We ran HSE06 hybrid DFT on interstitial O next to interstitial O in monoclinic HfO2 (space group P21/c) (charge +1, spin 1/2, about C1 symmetry, nucleus: Hf with 8 O at 2.04 to 2.82 Å, 2.82 Å from the atom with the most spin) (remark: the isotropic part lacks core polarization) and found that its A_iso(¹⁷⁷Hf) is 5.39 MHz and its ¹⁷⁷Hf anisotropic hyperfine parameter b (A∥ = a + 2b) is 2.10 MHz.